Computed values

LuFe2Si2 (I4/mmm)
functional: DFT-r2SCAN
compression modulus: 133 GPa

Ni3VS4 (C2/m)
functional: DFT-r2SCAN
mass density: 5.09 g/cm3
energy relative to competing phases: 45 meV/atom
cohesive energy: 4.47 eV/atom
density of states at the Fermi level: 0.26 per eV per atom

GdCuZn (Imm2)
functional: DFT-PBE
V/N: 19 Å^3/atom

ZrIrZnAl (F-43m)
functional: r2SCANh
formation energy per atom: -0.8 eV/atom